Calculated properties

1. Ir1 Si1 Zr1 (Pnma, No. 62): linear response in PBEsol EPC constant λ 0.57
2. Cu3In (P63/mmc), (10-10) surface: r²SCAN surface energy σ 1.0 J m⁻²
3. (11-23) Er1 Mg3 Ni8 surface (R3m, No. 160), no spin: r²SCAN surface energy σ 1.9 J m⁻²
4. Li6 O4 Zn1 (P4_2/nmc, No. 137): r²SCAN clamped-ion permittivity ε∞ computed with the r2SCAN functional 2.97
5. Ba1 Mg1 O6 Sr1 Te1 (F-43m, No. 216): AFQMC on cohesion (against r2SCAN) AFQMC correction to E_coh -0.03 eV/atom
6. Mn3Co4Si (Im-3m): r²SCAN density 7.95 g/cm³, E_compound − E_competing phases 54 meV/atom, atomisation energy per atom 4.44 eV/atom, total DOS at the Fermi energy 0.43 per eV per atom
7. Ru4 Si3 Zn1 (P4/mmm, No. 123): r²SCAN bulk modulus B0 264 GPa
8. FeO (C2/c): r2SCAN+U rigidity modulus 63 GPa, Young's modulus (Y) 167 GPa [lab value: FeO (wüstite, Fm-3m): shear modulus = 47 GPa (298 K, polycrystalline average)]